First-principles data

Formula  Case  Method  Remark  E<sub>des</sub>(etch product) [eV]
FeCl<sub>2</sub> (10-14) surface  reaction Fe(CH3CN)2* + 2 Cl* → Fe vacancy + FeCl2(CH3CN)2(g) at a top Fe atom (originally bonded to 5 Cl), 1.50 nm² cell  r²SCAN+rVV10  not checked against measurements; includes a rearrangement of the surface; the vacancy's form may be peculiar to r2SCAN+rVV10  1.82
β-phase ZrF<sub>4</sub>(100) with a single added ZrF<sub>4</sub> unit  reaction Zr(NMe2)3* + F* → ZrF(NMe2)3(g) at the added Zr atom (originally bonded to 6 F), 1.54 nm² cell  rev-vdW-DF2//r²SCAN+rVV10  not checked against measurements  2.58
LaF<sub>3</sub> (0001) surface  reaction La(OH)2* + F* → La vacancy + LaF(OH)2(g) at a top La atom (originally bonded to 9 F), 1.33 nm² cell  HSE06-D3(BJ)//r²SCAN+rVV10  not checked against measurements  6.11
SnF<sub>4</sub> (001) surface  reaction Sn(tfac)3* + F* → Sn vacancy + SnF(tfac)3(g) (tfac = trifluoroacetylacetonate) at a top Sn atom (originally bonded to 6 F), 1.65 nm² cell  HSE06-D3(BJ)//r²SCAN+rVV10  not checked against measurements; a state may be metastable; crowded by its periodic images  3.07
ScF3(100) at its sixfold site  reaction Sc(CO)2* + 3 F* → Sc vacancy + ScF3(CO)2(g) at a top Sc atom (originally bonded to 6 F), 1.62 nm² cell  ωB97M-V//r²SCAN+rVV10  not checked against measurements; a state may be metastable; includes a rearrangement of the surface; the vacancy's form may be peculiar to r2SCAN+rVV10  3.58
LaCl3(10-10)  reaction La(NMe3)* + 3 Cl* → La vacancy + LaCl3(NMe3)(g) at a top La atom (originally bonded to 8 Cl), 1.96 nm² cell  ωB97M-V//r²SCAN+rVV10  not checked against measurements  5.02
surface-fluorinated monoclinic ZrO<sub>2</sub>(-111) (F coverage: 18.0 atoms/nm²)  reaction ZrH3* + F* → Zr vacancy + ZrH3F(g) at a top Zr atom (originally bonded to 6 F; already out on the surface, 6.4 Å from its lattice site), in a rebuilt form of the surface, 1.33 nm² cell  r²SCAN+rVV10  not checked against measurements; includes a rearrangement of the surface; the surface has many rebuilt forms, and lower ones may exist; the surface is metastable, as it has a lower form  3.87
bare NiO(100)  reaction NiCl2(PMe3)2* + 2 H* (on O) → Ni vacancy holding 2 H + NiCl2(PMe3)2(g) at a top Ni atom (originally bonded to 5 O), 1.38 nm² cell  RPBE//r²SCAN+rVV10  not checked against measurements; another spin state is close in energy  -0.56
(01-12) GaF<sub>3</sub> at the fivefold site  reaction Ga(C2H5)2* + F* → Ga vacancy + GaF(C2H5)2(g) at a top Ga atom (originally bonded to 5 F), 2.01 nm² cell  ωB97M-V//r²SCAN+rVV10  not checked against measurements; a state may be metastable  2.66
ZnF2(110) with one added ZnF2 unit  reaction Zn(OCH3)2* → Zn(OCH3)2(g) at the added Zn atom (originally bonded to 5 F), 1.65 nm² cell  RPBE//r²SCAN+rVV10  not checked against measurements  0.76
amorphous HfOF<sub>2</sub>  reaction Hf(acac)2* + 2 F* → Hf vacancy + HfF2(acac)2(g) at a top Hf atom (originally bonded to 6 F), 1.39 nm² cell  HSE06-D3(BJ)//r²SCAN+rVV10  not checked against measurements; a state may be metastable; one site of one small amorphous model  3.05
α-AlF<sub>3</sub>(01-12) at its sixfold-coordinated site  reaction Al(NH2)3* → Al vacancy + Al(NH2)3(g) at a top Al atom (originally bonded to 6 F), 1.92 nm² cell  RPBE//r²SCAN+rVV10  not checked against measurements  4.02
α-PdCl<sub>2</sub>(110)  reaction Pd(PEt3)* + 2 Cl* → Pd vacancy + PdCl2(PEt3)(g) at a top Pd atom (originally bonded to 4 Cl), 1.55 nm² cell  rev-vdW-DF2//r²SCAN+rVV10  not checked against measurements  2.95
CuI (110) surface  reaction Cu(CH3)* → Cu vacancy + Cu(CH3)(g) at a top Cu atom (originally bonded to 3 I), 1.52 nm² cell  r²SCAN+rVV10  not checked against measurements; includes a rearrangement of the surface; the vacancy's form may be peculiar to r2SCAN+rVV10  2.97
β-ZrF<sub>4</sub> (100) surface  reaction Zr(CH3COO)* + 3 F* → Zr vacancy + ZrF3(CH3COO)(g) at a top Zr atom (originally bonded to 6 F), 1.54 nm² cell  HSE06-D3(BJ)//r²SCAN+rVV10  not checked against measurements  3.90
LiF (100) surface  reaction Li(CH3COO)* → Li vacancy + Li(CH3COO)(g) at a top Li atom (originally bonded to 5 F), 1.18 nm² cell  RPBE//r²SCAN+rVV10  not checked against measurements  1.99